Calculated properties

With r2SCAN meta-GGA, we obtain for chalcopyrite CuFeS2 a highest magnetic moment on any atom of 3.36 μ_B, a volume magnetization μ_0M of 0.00 T and an energy gain of the FM state over the most stable alternative spin configuration of -392 meV per magnetic atom. Experimentally, it has an ordered moment of 3.9 μB (chalcopyrite, for Fe). With r2SCAN+U+rVV10, we obtain for monoclinic Cu4URuV6O24 (P21/c) a highest magnetic moment on any atom of 1.06 μ_B, a volume magnetization μ_0M of 0.00 T and an energy gain of the FM state over the most stable alternative spin configuration of -2 meV per magnetic atom. With r2SCAN meta-GGA, we obtain for tetragonal ErNi6Pt24Pb (P4/mmm) (remark: 4f moments left out; the magnetic order is undecided) a highest magnetic moment on any atom of 1.23 μ_B, a volume magnetization μ_0M of 0.27 T, a magnitude of the spin polarization at the Fermi level of 4 % and an energy gain of the FM state over the most stable alternative spin configuration of 3 meV per magnetic atom. Calculations on monoclinic CaTbFeCoSi4 (P21/m) with r2SCAN meta-GGA (remark: 4f moments left out) yield a highest magnetic moment on any atom of 1.33 μ_B, a volume magnetization μ_0M of 0.00 T, a magnitude of the spin polarization at the Fermi level of 0.00 % and an energy gain of the FM state over the most stable alternative spin configuration of -29 meV per magnetic atom.